DFT results

| formula | system | theory | remark | thermodynamically stable charge state across the entire band gap of Si [e] |
|---|---|---|---|---|
| regular Si-Si bond near the interface of SiO2 on Si(001) under 1.5% biaxial compression | 1.6 Å into the Si from interface 1, at a site bonded to 1 O + 3 Si | r2SCAN meta-GGA | one site in one model; shallow levels aren't counted | 0.00 |